Q: What does r²SCAN with spin-orbit coupling give for Cu16Zn8TiSi7Te16S16 in #3?
A: The CB-edge spin splitting Δc from r2SCAN is 0.000 meV, the r2SCAN k-linear spin-splitting coefficient at the CBM is 0.02 eV Å, the Rashba contribution to the spin texture at the conduction band edge (r2SCAN) is 0.00 % and the ΔE_valley (VBM, r2SCAN) is 0.000 meV.

Q: What does r²SCAN with spin-orbit coupling give for Bi2Mg16Cd7Te23 in #1?
A: The CB-edge spin splitting Δc from r2SCAN is 227 meV, the r2SCAN k-linear spin-splitting coefficient at the CBM is 1.29 eV Å, the Rashba contribution to the spin texture at the conduction band edge (r2SCAN) is 8 %, the r²SCAN single-axis weight of the spin polarisation at the bottom of the conduction band is 77 %, the overall single-axis fraction of the CBM spin texture (r2SCAN) is 77 % and the ΔE_valley (VBM, r2SCAN) is 0.000 meV.